Calculated properties

## parallel bilayer of GaSe-type AlSe on GaSe with its upper layer shifted 5/6 of the cell's long diagonal from AbbA AbbA stacking, sites lettered from the bottom, anions in capitals, strained to a common lattice, AbbA BccB is at 1/3
r²SCAN+rVV10 results
remark: not checked against measurements
sliding energy measured from the AbbA BccB registry: 38.81 meV per unit cell
vertical distance between the nearest atomic planes of adjacent layers: 3.696 angstrom
potential step ΔV (upper minus lower vacuum): 21.8 mV

## bilayer of GaSe-type Ga2SSe (S-Ga-Ga-Se from the bottom) on GaS midway between AbbA BccB and AbbA CaaC stacking, stacking sequence read from the bottom up, capital letters denote anions, lattice-matched by strain
rev-vdW-DF2 results
remark: not checked against measurements; sensitive to the choice of valence shells
sliding energy measured from the AbbA BccB registry: 14.46 meV per unit cell
vertical distance between the nearest atomic planes of adjacent layers: 3.230 angstrom